Calculated properties

With r²SCAN, we obtain for TiVSi in P4/nmm (+1% uniaxial strain along [100]) a density of states within about 0.2 eV of the Fermi level of 0.505 states/eV per atom, an energy relative to the unstrained cell of -0.229 meV/atom and a uniaxial stress, positive in tension of -0.436 GPa.

Calculations on ordered Pt₂Ge₀.₅Si₀.₅ in P4/mmm, tetragonal with HSE06 yield a density of states within about 0.2 eV of the Fermi level of 0.202 states/eV per atom, a shear modulus (Hill average) of 72.16 GPa, a Young's modulus (Hill average) of 194.5 GPa, an elastic constant C11 of 299.7 GPa, an elastic constant C12 of 214.0 GPa and an elastic constant C13 of 159.9 GPa.

Calculations on HfMoN₄Zr₂ in Pmmm, orthorhombic with HSE06 yield a density of states within about 0.2 eV of the Fermi level of 0.242 states/eV per atom.

Calculations on Mg₂NbO₆Ti in R3, rhombohedral with PBEsol+SOC yield a density of states within about 0.2 eV of the Fermi level of 0.426 states/eV per atom, a largest spin moment on one atom of 0.478 μB and a largest orbital moment on one atom, in size of 0.030 μB.

With LDA, we obtain for As₂Sc₃ in R3̄m, rhombohedral a density of states within about 0.2 eV of the Fermi level of 0.889 states/eV per atom.

With r²SCAN+D3(BJ), we obtain for ordered InSbSe₀.₅S₀.₅Te₂ in P2/m, monoclinic a density of states within about 0.2 eV of the Fermi level of 0.319 states/eV per atom.

Calculations on PdSnY in P6̄2m, hexagonal with MS1 yield a density of states within about 0.2 eV of the Fermi level of 0.344 states/eV per atom.

Calculations on Ag₂AuPt in P4mm, tetragonal with PBEsol yield a density of states within about 0.2 eV of the Fermi level of 0.379 states/eV per atom, a mean Fermi velocity of 8.550 10⁵ m/s, a shear modulus (Hill average) of 42.25 GPa, a Young's modulus (Hill average) of 116.8 GPa, an elastic constant C11 of 242.1 GPa and an elastic constant C12 of 111.4 GPa.

With LDA, we obtain for PbTe₂ in I4/mcm, tetragonal (+2.25% shear strain between [110] and [001]) a density of states within about 0.2 eV of the Fermi level of 0.145 states/eV per atom, an energy relative to the unstrained cell of 1.001 meV/atom and a shear stress of 0.479 GPa.

With PBEsol+SOC, we obtain for B2 PdCu in Pm-3m a density of states within about 0.2 eV of the Fermi level of 0.975 states/eV per atom and a mean Fermi velocity of 3.033 10⁵ m/s.

With r²SCAN, we obtain for AlRuTi in I4mm, tetragonal (+6.75% shear strain between [110] and [001]) a density of states within about 0.2 eV of the Fermi level of 0.390 states/eV per atom, a mean Fermi velocity of 2.583 10⁵ m/s, a spin polarisation near the Fermi level of 30.09 %, a largest spin moment on one atom of 0.601 μB, an energy relative to the unstrained cell of 22.20 meV/atom and a shear stress of 7.152 GPa.

Calculations on InNi₅ in P6̄2m, hexagonal (on the lattice of Cu5In) with r²SCAN yield a density of states within about 0.2 eV of the Fermi level of 1.250 states/eV per atom, a spin polarisation near the Fermi level of -64.73 % and a largest spin moment on one atom of 0.714 μB.

With vdW-DF2, we obtain for BBiSi₂ in I4̄2d, tetragonal a density of states within about 0.2 eV of the Fermi level of 0.124 states/eV per atom.

Calculations on WP2 in Cmc21 (+4.5% shear strain between [010] and [100]) with rVV10 yield a density of states within about 0.2 eV of the Fermi level of 0.183 states/eV per atom.

With vdW-DF2, we obtain for NbTe₂Ti₂ in I4/mmm, tetragonal a density of states within about 0.2 eV of the Fermi level of 0.708 states/eV per atom.

With r²SCAN, we obtain for GaGeLaZn₂ in Imm2, orthorhombic a density of states within about 0.2 eV of the Fermi level of 0.262 states/eV per atom, a Drude plasma energy (mean over directions) of 3.499 eV and a resistivity times mean free path, ρλ (mean over directions) of 27.87 10⁻¹⁶ Ω m².

Calculations on Ge₂Pb in P3̄m1, trigonal with v2-sregTM yield a density of states within about 0.2 eV of the Fermi level of 0.136 states/eV per atom.

Calculations on Au₄Lu in I4/mmm, tetragonal with WC yield a density of states within about 0.2 eV of the Fermi level of 0.403 states/eV per atom.

Calculations on N₂NbY in R3̄m, rhombohedral with HSE12s+SOC yield a density of states within about 0.2 eV of the Fermi level of 0.300 states/eV per atom and a mean Fermi velocity of 6.171 10⁵ m/s.

With HSE06, we obtain for InB3Sb2As2 in Amm2 (-1.5% biaxial strain in the (001) plane) a density of states within about 0.2 eV of the Fermi level of 0.147 states/eV per atom, an energy relative to the unstrained cell of 4.815 meV/atom and a mean in-plane stress, positive in tension of -2.562 GPa.

With TASK, we obtain for CoGaTi₂ in F4̄3m, cubic (remark: doubtful) a density of states within about 0.2 eV of the Fermi level of 0.577 states/eV per atom, a mean Fermi velocity of 2.127 10⁵ m/s, a spin polarisation near the Fermi level of 91.52 % and a largest spin moment on one atom of 1.473 μB.

Calculations on Ga₂NiRh₃ in P3̄m1, trigonal (+1.5% shear strain between [0001] and [11-20]) with rVV10 yield a density of states within about 0.2 eV of the Fermi level of 0.832 states/eV per atom, a spin polarisation near the Fermi level of -40.86 % and a largest spin moment on one atom of 0.665 μB.

Calculations on GeTiZn₂ in P4/mmm, tetragonal with LDA yield a density of states within about 0.2 eV of the Fermi level of 0.311 states/eV per atom and a mean Fermi velocity of 6.241 10⁵ m/s.

With WC, we obtain for Mo₅Ta in Cmmm, orthorhombic a density of states within about 0.2 eV of the Fermi level of 0.511 states/eV per atom.

With PBEsol, we obtain for N₄Ru₃W in Cmm2, orthorhombic a density of states within about 0.2 eV of the Fermi level of 0.581 states/eV per atom.

Calculations on Co₂Hf₂MoTa in Fmm2, orthorhombic with GAM yield a density of states within about 0.2 eV of the Fermi level of 0.916 states/eV per atom.

Calculations on CaGa₃LiRu in R3m, rhombohedral (-1.5% biaxial strain in the (0001) plane) with r²SCAN yield a density of states within about 0.2 eV of the Fermi level of 0.565 states/eV per atom and a mean in-plane stress, positive in tension of -2.336 GPa.

Calculations on VRu2 in Immm (+0.8% biaxial strain in the (100) plane) with PBEsol yield a density of states within about 0.2 eV of the Fermi level of 1.380 states/eV per atom, a mean Fermi velocity of 3.272 10⁵ m/s, an energy relative to the unstrained cell of 2.523 meV/atom and a mean in-plane stress, positive in tension of 4.000 GPa.

With vdW-DF-cx, we obtain for infinite-layer SrCuO2 in P4/mmm (+4.5% shear strain between [110] and [001]) a density of states within about 0.2 eV of the Fermi level of 0.185 states/eV per atom, a mean Fermi velocity of 6.577 10⁵ m/s, an energy relative to the unstrained cell of 4.981 meV/atom and a shear stress of 2.696 GPa.

With BEEF-vdW, we obtain for W3Mo5 in Fmmm a density of states within about 0.2 eV of the Fermi level of 0.583 states/eV per atom.

With r²SCAN+D4, we obtain for InGa2N2As in P3m1 (at 5 GPa) a density of states within about 0.2 eV of the Fermi level of 0.074 states/eV per atom.

Calculations on Mg₅Pd in P6̄2m, hexagonal with SCAN+rVV10 yield a density of states within about 0.2 eV of the Fermi level of 0.364 states/eV per atom.